## MgCdZn2O4 [Pmm2], neutral Mg vacancy, 32-atom cell, from the pure elements
r²SCAN results
formation energy: 8.75 eV

## Au3Cu8 [C2/m], neutral Au vacancy (next to 12 Cu), 33-atom cell, Au-rich
r²SCAN results
formation energy: 1.63 eV

## elemental rhodium, neutral V$_\text{Rh}$ defect, 27-site supercell, all Δμ = 0 relative to the elemental phases
r²SCAN results
formation energy: 2.15 eV
expt.: Rh (Fm-3m): vacancy formation energy 1.71 eV

## TaNb7P8 [Amm2], neutral Nb vacancy (site 3 of 5), 32-atom cell, from the pure elements
GGA-PBEsol results
formation energy: 4.77 eV

## Mg6InGa5 [C2/m], neutral Ga interstitial, 24-atom cell, from the pure elements
r2SCAN+D3(BJ)-ATM results
formation energy: 1.08 eV

## Cd$_{2}$Mg$_{2}$Se$_{3}$Te [Cm, no. 8], neutral V$_\text{Cd}$ defect (next to 2 Se and 2 Te), 32-site supercell, all Δμ = 0 relative to the elemental phases
r2SCAN+SOC results
remark: doubtful: it includes the strain energy of another functional's geometry
formation energy: 2.99 eV

## BaMgPdZn [R3m], neutral Mg-on-Pd antisite, 32-atom cell, from the pure elements
MACE-MPA-0 (machine-learned potential) results
formation energy: 1.72 eV

## Al$_{3}$Pd$_{3}$PtGe [R3, no. 146], neutral O$_\text{i}$ defect, 32-site supercell, all Δμ = 0 relative to the elemental phases
GGA-PBEsol results
formation energy: -0.88 eV

## Cr$_{2}$MnSe$_{4}$ [P$\bar{1}$, no. 2], neutral V$_\text{Mn}$ defect, 28-site supercell, all Δμ = 0 relative to the elemental phases
GGA-PBEsol results
formation energy: 0.44 eV

## Al$_{4}$Au$_{3}$La$_{2}$Ge [P$\bar{4}$m2, no. 115], neutral Ge$_\text{i}$ defect, 30-site supercell, all Δμ = 0 relative to the elemental phases
GGA-PBEsol results
formation energy: 2.14 eV

## Al$_{6}$GaScN$_{8}$ [Pm, no. 6], neutral V$_\text{Al}$ defect (site 5 of 6), 32-site supercell, all Δμ = 0 relative to the elemental phases
HSE results
formation energy: 9.57 eV

## ZnInGaSe3Te [P1], neutral Te-on-Se antisite (site 3 of 3), 35-atom cell, from the pure elements
r²SCAN results
formation energy: 0.56 eV

## Ga$_{4}$In$_{3}$Sb$_{7}$ [P1, no. 1], neutral V$_\text{Sb}$ defect (site 7 of 7), 28-site supercell, all Δμ = 0 relative to the elemental phases
GGA-PBEsol results
formation energy: 2.42 eV

## Hf$_{2}$CSn [R$\bar{3}$m, no. 166], neutral V$_\text{Hf}$ defect, 28-site supercell, all Δμ = 0 relative to the elemental phases
PET-OMat-S (machine-learned potential) results
formation energy: 3.46 eV

## PtRh$_{2}$Mg [P4/mmm, no. 123], neutral V$_\text{Rh}$ defect, 32-site supercell, all Δμ = 0 relative to the elemental phases
GGA-PBEsol results
formation energy: 1.53 eV

## ordered Hf$_{0.5}$Ti$_{0.5}$Si$_{2}$ [F222, no. 22], neutral V$_\text{Si}$ defect (14-fold site), 36-site supercell, all Δμ = 0 relative to the elemental phases
r²SCAN results
formation energy: 2.14 eV